| Crystal | Symmetry | Theory | DOS within ~0.2 eV of E$_{F}$ [states/eV per atom] |
|---|---|---|---|
| Ti$_{2}$Se | P6$_{3}$/mmc, hexagonal | r2SCAN+SOC | 0.659 |